{"compound": "SnBaF₆", "space_group": "R-3, no. 148", "method": "r2SCAN with HSE06 band edges", "remark": "only lower bounds", "p type limit above valence band [eV]": 0.62, "n type limit below conduction band [eV]": 0.88}
{"compound": "Sc₂SrF₈", "space_group": "C2/m, no. 12", "method": "r2SCAN with HSE06 band edges", "remark": "only lower bounds", "p type limit above valence band [eV]": 0.85, "n type limit below conduction band [eV]": 0.08}
{"compound": "beta-Li3PO4", "space_group": "Pmn21", "method": "r2SCAN with HSE06 band edges", "remark": "only lower bounds", "p type limit above valence band [eV]": 0.57, "n type limit below conduction band [eV]": 1.64}
{"compound": "beta-BeO", "method": "r2SCAN with HSE06 band edges", "remark": "only lower bounds", "p type limit above valence band [eV]": 0.58, "n type limit below conduction band [eV]": 2.07}
{"compound": "stannite SnCdAg₂S₄", "method": "r2SCAN+rVV10 with HSE06 band edges", "p type limit above valence band [eV]": 0.37, "n type limit below conduction band [eV]": 0.18}
{"compound": "Bi6SeO12", "space_group": "R-3", "method": "r2SCAN with HSE06 band edges", "p type limit above valence band [eV]": 1.11}
{"compound": "HgAg₂I₄", "space_group": "P-42m, no. 111", "method": "r2SCAN+rVV10 with HSE06 band edges", "p type limit above valence band [eV]": 0.31, "n type limit below conduction band [eV]": 0.75}
{"compound": "Si₂Se", "space_group": "Cmcm, no. 63", "method": "r2SCAN+rVV10 with HSE06 band edges", "p type limit above valence band [eV]": -0.97, "n type limit below conduction band [eV]": -1.05}
{"compound": "delta-GeS2", "space_group": "I41/acd", "method": "r2SCAN+rVV10 with HSE06 band edges", "p type limit above valence band [eV]": 0.00, "n type limit below conduction band [eV]": 0.05}
{"compound": "Rb₂CdSe₂O₆", "space_group": "R-3m, no. 166", "method": "r2SCAN with HSE06 band edges", "remark": "only lower bounds", "p type limit above valence band [eV]": 0.68, "n type limit below conduction band [eV]": 2.01}
{"compound": "YSc3O6", "space_group": "P21/m", "method": "r2SCAN with HSE06 band edges", "p type limit above valence band [eV]": 0.84, "n type limit below conduction band [eV]": -0.88}
{"compound": "TmMoO4F", "space_group": "C2/m", "method": "r2SCAN with HSE06 band edges", "remark": "only lower bounds", "p type limit above valence band [eV]": 2.79}